Simulation summary

formula & symmetry & system & measured & method & remark & result \\
\hline
Ga2Al3AsSb4 & Cm & - & - & PBEsol+D3(BJ) & doubtful: it includes the strain energy of another functional's geometry & formation energy -0.08 eV per atom \\
Rn & Fm-3m & - & - & PET-MAD-S 1.6+D3(BJ) (machine-learned potential) & - & K0 3 GPa \\
Ag2CdSiS4 & I-42m & - & - & r2SCAN & - & elastic modulus C13 55.08 GPa; elastic modulus C33 80.30 GPa; elastic modulus C44 19.41 GPa; νH 0.380; aggregate compressional wave velocity VP 4.377 km s⁻¹; transverse acoustic velocity vT in polycrystalline form 1.928 km s⁻¹ \\
Kr & Im-3m & - & Kr (solid, Fm-3m): band gap 11.6 eV (single crystal) & MN15 & - & calculated minimum vertical band gap 9.468 eV \\
Y2WO6 & C2/m & - & - & PBEsol & - & calculated Eg 2.14 eV \\
RuPt2AgCu4 & R-3m & - & - & PBEsol+DMFT & - & largest persistent d-electron local moment in the paramagnet 0.848 μ_B; max. instantaneous d moment 1.699 μ_B; quasiparticle mass enhancement 1.452 \\
IrAlCoCu & P3m1 & - & - & LDA & - & calculated Eg 0.00 eV \\
CsCuCoS2 & I-4m2 & uniaxial strain ∥ [001]: +3% & - & optB86b-vdW & - & net magnetic moment μ 0.53 Bohr magnetons per atom \\
Mg2PbCl6 & P-31m & - & - & PBEsol & doubtful & hole effective mass (harmonic mean over directions) 1.287 m_e \\
AgGaSe2 & P-4m2 & - & AgGaSe2 (I-42d): formation enthalpy -239.4 kJ/mol, or -0.6203 eV/atom (298 K, EMF) & HSE06 & doubtful: it includes the strain energy of another functional's geometry & formation energy -0.55 eV per atom \\
VCo2Pb & Fm-3m & - & - & r2SCAN & doubtful: this method may have relaxed the cell to another structure than the given one & Hill shear modulus 46.36 GPa; E_Hill 127.6 GPa \\
CsOsF6 & R-3m & - & - & G0W0+BSE & - & binding energy of the lowest zero-momentum exciton 4.709 eV; lowest optically allowed excitonic transition energy 4.970 eV; 589 nm refractive index with excitonic contributions included 1.522 \\